DFT results

* Li2TaNbO6 (R-3), (11-20) surface, 5.2 Å film: PBE (remark: doubtful: the cells may differ in a second way, such as a distortion that only some of them made, so their differences needn't come from the stated change) avg. NN distance rNN 1.883 Å, separation of the film's two opposite outermost atomic planes 4.783 Å, minimum atomic pair distance r_min 1.782 Å
* monoclinic WNbS2Te2 (Cm): r2SCAN+rVV10 DOS near EF (about ±0.2 eV) 0.611 states/eV per atom
* L12 Ni3Mn, neutral Mn-site vacancy (V(Mn)), 32-atom cell, Ni-rich: MACE-MPA-0 (machine-learned potential) formation energy 1.60 eV
* orthorhombic Ti4HfN5 (Immm): PET-MAD-S 1.6 (machine-learned potential) volume per atom 10.0 A^3/atom
* rhombohedral MoS2, ultrathin sheet, 3 layers: PBE+D3(BJ) avg. NN distance rNN 2.401 Å, height difference Δz between the highest and lowest atoms 15.16 Å, average layer-to-layer distance 6.013 Å
* Li7TaO6 (R3), Ni substituting for Li (site 3 of 3), 7.14% Ni: LDA computed width of the largest electronic gap close to EF 0.865 eV, computed highest occupied to lowest unoccupied eigenvalue gap 0.000 eV
* BN (Cmc21), O substituting for N, under +1.6% of biaxial strain in the (11-20) plane, 1 in 16: PBEsol a-axis lattice constant 2.537 Å, unit-cell edge length b 4.474 Å, c-axis length 4.273 Å, mean dopant–neighbour distance over the 4 closest atoms 1.721 Å, volume change per atom 0.104 %
* hexagonal close-packed Ru, (0001) surface plane, 10.6 Å film: PBE (remark: doubtful: it includes the strain energy of another functional's geometry) specific surface energy 2.65 J/m²
* Mg3CdH5F3 (Amm2), neutral H vacancy (site 2 of 2), 24-atom cell: PBE0 (remark: doubtful) computed width of the largest electronic gap close to EF 1.835 eV
* In6Ga4P6Sb3As (Pm): PET-MAD-S 1.6 (machine-learned potential) modulus of rigidity (Hill average) 29.99 GPa, E_VRH 76.92 GPa, highest phonon frequency at q = 0 for the cell used in the calculation 349.9 cm-1, alloy formation enthalpy from the Cm parent compounds In3Ga2P3As2 and In3Ga2P3Sb2 -1.316 meV/atom
* cubic GaSrLi3Te4 (P-43m), Ti substitutional on Ga (Ti(Ga)), 1 in 4: PBEsol a-axis lattice constant 6.541 Å, mean dopant–neighbour distance over the 4 closest atoms 2.647 Å, volume change per atom 0.961 %
* monoclinic SnNbS4 (P2/m): r2SCAN+D3(BJ) volume per atom 21.8 A^3/atom
* trigonal GaIn2Sb3 (P3m1), neutral In-site vacancy (V(In)) (site 2 of 2), 24-atom cell, from the pure elements: PBE+D3(BJ) (remark: doubtful: it includes the strain energy of another functional's geometry) formation energy 2.16 eV
* InGa7As7Se (P1), close pair: LDA (remark: doubtful: it includes the strain energy of another functional's geometry) energy of the pair relative to the two isolated defects 0.130 eV
* tetragonal LaSbTe (P4/nmm), (100) surface plane, 8.8 Å film: PBE avg. NN distance rNN 3.073 Å, separation of the film's two opposite outermost atomic planes 7.349 Å, minimum atomic pair distance r_min 2.961 Å
* Sn2GeS2Se4 (Cm), sheet, 1 layer: LDA (remark: doubtful) VBM depth below vacuum 5.78 eV